AgCdGaTe2Se (Cc, No. 9), under biaxial strain of -1.5% in the (100) plane by hybrid DFT (HSE06) => theoretical lowest direct band-gap energy E_dir 1.005 eV, total energy per atom referenced to zero strain 3.813 meV atom⁻¹, half-trace of the in-plane stress tensor (compression negative) -1.267 GPa